## wurtzite GaN with Be on 16.7% of the cation sites and Zr on 16.7% of the cation sites, stress-free, one quasi-random Ga32Be8Zr8N48 cell, uniform polarization reversal through the layered hexagonal structure
r2SCAN+rVV10 results
volume per cation site (at the transition state): 22.49 Å³
c/a ratio (at the transition state): 1.447
calculated band gap (at the transition state): 1.49 eV

## OH-terminated α-cristobalite SiO2(101) with 4.9 single Si-OH groups per nm², band of the Si-O stretch of O bonded to Hf and Si (mixed with the umbrella of SiH3 bonded to O; antisymmetric Hf-O stretch of O bonded to Hf and Si; the lower in wavenumber of 2 such; one mode per cell) at the reacting site after the step Hf-O-H* + SiH3(NiPr2) → Hf-O-SiH3* + HNiPr2 (earlier: HfCl4 binds at O-H and loses Cl as HCl, then H2O replaces the grafted group's Cl with OH, releasing HCl (three times)), slab model with a cell area of 1.6 nm²
rev-vdW-DF2 results
remark: such values missed their lab check in r2SCAN+rVV10; the product may have lower forms
harmonic wavenumber: 1001 cm-1

## wurtzite gallium nitride, F_i–Fe_Ga complex, charge -1, spin 5/2, about Cs symmetry, nucleus: Ga with 4 N at 1.91 to 1.95 Å, 3.2 Å from the atom with the most spin, mean of 2 alike
r2SCAN on HSE06 geometries results
quadrupole coupling eQVzz/h of ⁶⁹Ga: -7.41 MHz
net spin on the atom (in its Voronoi cell): 0.008 electrons

## diamond cubic Si (Fd-3m), In on Si's site next to interstitial Co, charge 0, spin 1, about C3v symmetry, nucleus: Co with 9 Si at 2.46 to 2.80 Å and 1 In at 2.57 Å, part of the defect and with the most spin
hybrid DFT (HSE06) results
remark: transition-metal guests' couplings missed their lab check; the orbital term is left out, and may be large
isotropic ⁵⁹Co hyperfine coupling a: -128 MHz
axial ⁵⁹Co hyperfine coupling b (A∥ = a + 2b): 9.14 MHz

## reaction AlH3(N(CH3)3)* → AlH2(N(CH3)3)* + H* on Ir(111) precovered with 3.1 acac per nm², 1.61 nm² cell, acac: acetylacetonate
RPBE//rev-vdW-DF2 results
remark: the layer has a lower arrangement that the search missed; the layer rearranges into a higher form than its reference, and a lower one may exist; the search may have missed a lower arrangement of the layer; the clean surface's cell may differ in width
energy of the transition state less that on the clean surface, both relative to the gas: 2.24 eV

## aqueous cleavage of the Si-Si bond of Si(OH)-Si at a corner of a ten-atom cage cut from silicon and capped with H, as on a (111) face (a cluster model of silicon) by F⁻ with NH4⁺, 3 more waters included explicitly, 1 mol dm⁻³ etchant with its components already associated, proceeds associatively
PBE0-D3(BJ)/SMD//B3LYP-D4 results
remark: this method missed its lab check
Gibbs energy of the reactant complex relative to the separated reactants (25 °C): 11.0 kJ/mol
Gibbs energy of the first transition state relative to the separated reactants (Si-F forms, 25 °C): 55.6 kJ/mol
Gibbs energy of the first intermediate relative to the separated reactants (adduct, 25 °C): 41.1 kJ/mol
Gibbs energy of the second intermediate relative to the separated reactants (with the bond broken and a new group on the center, 25 °C): 49.2 kJ/mol
Gibbs energy of the third transition state relative to the separated reactants (H transfer, 25 °C): 69.4 kJ/mol
Gibbs energy of the product complex relative to the separated reactants (25 °C): -27.2 kJ/mol

## diffusive transport of boron in the bulk of molybdenum
DFT (r2SCAN) results
remark: this method missed its lab check
activation energy including any defect formation: 1.28 eV

## a-Si:H supercell of composition H12Si108 (hydrogen atomic fraction 10%), reaction Si-H + CH3OH → Si-OCH3 + H2 of one molecule with one Si-H bond, one 1.5 Å target bond screened for a low TS, attacked Si coordinated by H (1.50 Å), Si (2.32 Å), Si (2.36 Å) and Si (2.37 Å), leaving H coordinated by 1 Si
r2SCAN+rVV10 results
remark: a learned potential made the glass; some cells of the glass have a lower form
zero-point correction to the transition-state energy (relative to the free gas and the empty glass): -0.09 eV
zero-point correction to the reaction energy (from the free gas and the empty glass, with the by-product removed to the gas): -0.17 eV

## zinc-blende gallium antimonide, Ga_Sb–Ga_Sb complex, ground-state structure at each charge state q
DD-r2SCAN results
remark: not checked against measurements
lowest principal value of the elastic dipole (positive if it expands the crystal) (charge -2, Fermi level at the valence band top): -15.2 eV
middle principal value of the elastic dipole (positive if it expands the crystal) (charge -2, Fermi level at the valence band top): -2.1 eV
highest principal value of the elastic dipole (positive if it expands the crystal) (charge -2, Fermi level at the valence band top): -1.2 eV

## Ag_5 on hydroxylated m-HfO2(-111) (2.3 terminal and 2.3 bridging OH groups per nm²), most stable configuration found, no reaction with the surface
r2SCAN+rVV10 results
remark: this method missed its lab check
binding energy per atom against isolated adatoms (positive if bound): 1.08 eV
energy to detach one atom as an isolated adatom: 1.11 eV
energy per atom relative to the bulk metal: 1.22 eV
binding energy per atom against free atoms (positive if bound): 1.95 eV
energy to split into adsorbed clusters of 3 and 2 atoms: 0.91 eV

## As_Se point defect in a free-standing Cairo-pentagonal PdSe2 monolayer
r2SCAN+rVV10 results
remark: a lower bound, as the guest's own compounds aren't counted; not checked against measurements
formation energy when neutral (Se-rich, with As from solid As): 0.72 eV
formation energy when neutral (Pd-rich, with As from solid As): 0.47 eV

## fluorinated wurtzite ZnO(10-10), with 11.9 F per nm², surface Zn atom (bonded to O and 2 F, and to 2 F of the adsorbate; 2.7 Å below the adsorbate-free surface's top heavy atom) beside reacted NF3 (split into NO (with O from the slab, with no bond to the surface) and 3 × F (on Zn)), coverage 0.75 per nm²
PBEsol ΔSCF on r2SCAN+rVV10 geometries results
remark: its lab check passed, but had no case like this; the surface is metastable, as it has a lower form; its calibration, in a metal, may not carry over; other products may be lower
core-level Zn 2p3/2 binding energy (from the vacuum level of the adsorbate-free surface, calibrated to one measured line): 1028.40 eV

## S(O)2(OH)(OOH) + SiH(GeH3)3 → H2SO4 + Si(OH)(GeH3)3 (in water), in pure water, 1 M undissociated molecules, continuum solvation only
r2SCAN-D4/SMD//B3LYP-D4 results
remark: checked against only a few measurements
Gibbs energy of reaction at 25 °C: -407.7 kJ/mol

## hafnon (hafnium silicate), Ni_Si
DD-RSH-CAM results
remark: this method missed its lab check
lowest stable charge: -2 e

## monoclinic ZrO2 (P21/c), interstitial C
DFT (r2SCAN) results
remark: the spin is unsure; a lower state may be missing
unpaired electrons (charge -2): 0.0

## AlN(0001), with three F for every four top Al atoms, C atom (in C2H6In; bonded to 3 H and In, and to Al of the surface) of reacted InMe3 (split into C2H6In (on Al and F) and CH3 (on Al)), coverage 1.00 per nm²
r2SCAN ΔSCF on r2SCAN+rVV10 geometries results
remark: its lab check passed, but had no case like this; the slab has an unscreened polarization field; the slab's own field lowers the top's lines by roughly 0.55 eV against the substrate's; other products may be lower
core-level C 1s binding energy (from the vacuum level of the adsorbate-free surface, calibrated to one measured line): 290.47 eV

## a-La2O3/a-SiO2 interface with a nearby oxygen vacancy, 1.2 Å into the amorphous SiO2 from interface 1, total charge 0, reaction: Si-Si + H2O → Si-OH + H-Si
DFT (r2SCAN) results
remark: one path at one site in one model; the reactants have a lower arrangement; not checked against measurements
energy of the initial state relative to the neutral site alone and H2O in the gas: -0.29 eV

## GeO2 on Ge(001), Ge atom (bonded to 4 Ge at 2.48 to 2.59 Å; 1.3 Å into the Ge from the interface) in a stack
HSE06 ΔSCF results
remark: atoms' shifts narrowly missed their lab check; one small model of the interface
core-level Ge 2p binding-energy shift (relative to the mean line inside the Ge): 0.25 eV

## SiC (P63mc), P on C's site at the C core of the basal 90° Shockley partial, 4H polytype, Burgers vector 1/3⟨1-100⟩, line along ⟨11-20⟩, glide plane (0001), core structure: glide set, with the single-period reconstruction, one defect per 12.3 Å of line
DFT (r2SCAN) results
remark: this method missed its lab check in Si; the clean core has a lower form, which was corrected for; the core shifts or is rebuilt, so it depends on the defects' spacing
binding energy to the dislocation (positive if they attract, charge +1): 1.76 eV

## amorphous Ga-Zn-O with Ga:Zn = 1:1, O atom (of a hydroxyl; neighbours Ga at 1.83 Å (which has 4 O), Ga at 1.92 Å (5 O); H at 1.013 Å; 1.01 Å from the defect) at interstitial H (charge +1; as a hydroxyl; nearest metals Zn at 2.5 Å, Ga at 2.5 Å, Ga at 2.5 Å, Ga at 2.6 Å and Zn at 2.8 Å), 1 eV broadening, energies calibrated against the measured ZnO peak
r2SCAN with a full core hole results
remark: not checked against measurements; a learned potential made the glass; includes a lasting rearrangement of the glass
peak cross-section of the O K-edge absorption (1st of 3 peaks): 0.79 Mb
peak cross-section of the O K-edge absorption (2nd of 3 peaks): 1.33 Mb
peak cross-section of the O K-edge absorption (3rd of 3 peaks): 0.99 Mb

## polar orthorhombic Hf0.25Zr0.75O2 with Si substituting for 3.12% of the cations, cell and ions relaxed to zero stress, single Zr24Hf7SiO64 SQS cell
DFT (PBEsol) results
remark: not checked against measurements
mean optical permittivity: 5.38

## β-gallium(III) oxide (C2/m), Sb_Ga, Ga site in a shell of 6 O, mean radius 2.00 Å, charge states +2 and +1 with net moments of 0 μB and 1 μB respectively
HISS results
remark: one charge is never the lowest (negative U); from an extrapolated curve; such barriers missed their lab check, and real ones can be far lower
classical capture barrier from the configuration-coordinate curves (electron capture at charge +2): 0.08 eV
Marcus capture barrier (electron capture at charge +2): 0.10 eV

## reaction RhCp(CO)2* + H* → Rh(CO)2* + CpH* on Rh(100)
harmonic transition-state theory on optB88-vdW//rev-vdW-DF2 results
remark: the same calculation in rev-vdW-DF2 missed its lab check on barriers; the saddle is only one stage's, and another may be higher; DFT didn't follow the whole path
log10 of the backward rate constant in s⁻¹ (300 °C, per site at unit coverages): 3.4

## Al0.25Ga0.75N grown pseudomorphically on GaN(0001), Al atom (bonded to 3 N at 1.85 Å; 2.1 Å from the defect's centre; 1.4 Å into the Al0.25Ga0.75N from the interface at the Ga face (0001) of GaN) at an N vacancy (charge +1; 3.5 Å into the Al0.25Ga0.75N from the interface at the Ga face (0001) of GaN) in a stack
hybrid DFT (HSE06) results
remark: one small model of the interface; the alloy is an ordered stand-in
intrinsic-atomic-orbital (IAO) charge of Al (ground state): 1.00 e